Simulation summary

Ca3Mg4Y2 (P-3m1) by r2SCAN -> cell parameter a 5.553 angstrom, unit-cell parameter c 10.35 angstrom, mass per unit volume 2.376 g/cm^3, average distance from each atom to its closest neighbor 3.288 angstrom, shortest nearest-neighbor distance 3.247 angstrom
As2BK3 (C2/c, No. 15), (110) face, 19.0-Å-thick slab by PBEsol -> ionization potential 2.93 eV